compound, space group, case, theory, remark, result
N-N bond scission in adsorbed N₂ to give 2 N* on Ir(111), -, -, RPBE//rev-vdW-DF2, not checked against measurements, ΔE_rxn (species adsorbed separately) 0.38 eV
Cu, Fm3̄m, "point defect Bᵢ, lowest-energy site, B coordinated by 6 Cu, B from B₂H₆ with H₂ released", PBEsol on rescaled r2SCAN geometries, the same calculation in r2SCAN missed its lab check on heats of solution, dissolution energy neglecting zero-point vibrations 1.77 eV; ZPE-corrected solution energy (ZPE from r2SCAN) 1.44 eV